Simulation summary

When the (013) surface plane of TiRhAs (No. 62) is calculated with r²SCAN, the WF is 4.19 eV. We ran r²SCAN on Sc4Te4Se (I4/m) and found that its mass per unit volume is 5.33 g/cm^3, its formation energy with respect to competing phases is 55 meV atom⁻¹, its cohesion energy is 4.57 eV atom⁻¹ and its electronic density of states at the Fermi level N(EF) is 0.61 per eV per atom. When the (130) surface plane of CaTi2O4 (No. 63) is calculated with PBEsol, the E_surf is 1.03 J/m2. When the (100) surface of Bi3Ir3O11 (Pn-3) is calculated with r²SCAN, the r2SCAN energy change on adsorption of H2 without dissociation is -0.79 eV. We ran r²SCAN on Sr5Pb3 (No. 140) and found that its average vacancy-set energy is 1.25 eV. When Ba4Hf3S10 (No. 139) is calculated with G₀W₀@r2SCAN, the calculated difference between the direct and fundamental G0W0 band gaps without excitonic effects is 0.37 eV. We ran r²SCAN on TlCaHfF7 (Cmcm) and found that its formation energy from the elements is -3.74 eV atom⁻¹. We ran r²SCAN on BaSr3Zr4O12 (No. 123) and found that its calculated Eg is 3.81 eV.